Computed values

orthorhombic CoRhTa2 [Pmmm, #47] by optB88-vdW => density of states N(E) averaged over approximately EF ± 0.4 eV 0.954 states/eV per atom
monoclinic Ga2Ba3Si2 [C2/m, #12], In_Si, 1 in every 10 substituted by r2SCAN => density of states N(E) averaged over approximately EF ± 0.4 eV 0.432 states/eV per atom